{"compound": "ordered Sc3Ru4In0.8Ga0.2", "space_group": "#1", "method": "r2SCAN", "net spin moment [μ_B/atom]": 0.00}
{"compound": "ZrTiRu2Te2", "space_group": "P-4m2", "method": "r2SCAN", "net spin moment [μ_B/atom]": 0.00}
{"compound": "CdBi2", "space_group": "P21/c", "method": "r²SCAN+rVV10", "net spin moment [μ_B/atom]": 0.00}
{"compound": "BiPb3Te2", "space_group": "#139", "method": "r²SCAN+rVV10", "net spin moment [μ_B/atom]": 0.00}
{"compound": "Os2Y", "space_group": "#227", "method": "r2SCAN", "net spin moment [μ_B/atom]": 0.00}
{"compound": "beta-gallium oxide", "method": "r2SCAN", "net spin moment [μ_B/atom]": 0.00}
{"compound": "AlB2Ru3", "space_group": "#25", "method": "r2SCAN", "net spin moment [μ_B/atom]": 0.00}
{"compound": "Al4Be6C11N4Si8", "space_group": "#8", "method": "r²SCAN+rVV10", "net spin moment [μ_B/atom]": 0.00}
{"compound": "BaSbSc", "space_group": "#129", "method": "r²SCAN+rVV10", "net spin moment [μ_B/atom]": 0.64}
{"compound": "ordered Ba0.5Sr1.5ErNbO6", "space_group": "#8", "method": "r²SCAN+rVV10", "remark": "4f moments left out", "net spin moment [μ_B/atom]": 0.00}
{"compound": "rutile palladium dioxide", "method": "HSE06", "net spin moment [μ_B/atom]": 0.00}
{"compound": "HgO5Si2", "space_group": "#60", "method": "r²SCAN0", "net spin moment [μ_B/atom]": 0.00}
{"compound": "AlAsBeTe", "space_group": "#186", "method": "r2SCAN", "net spin moment [μ_B/atom]": 0.00}
{"compound": "Sc2ZnGa3Al9Si", "space_group": "Pmmm", "method": "r2SCAN", "net spin moment [μ_B/atom]": 0.00}
{"compound": "Al2Cu6Si", "space_group": "#71", "method": "r2SCAN", "net spin moment [μ_B/atom]": 0.00}
{"compound": "PbS2Sn", "space_group": "#166", "method": "r2SCAN", "net spin moment [μ_B/atom]": 0.00}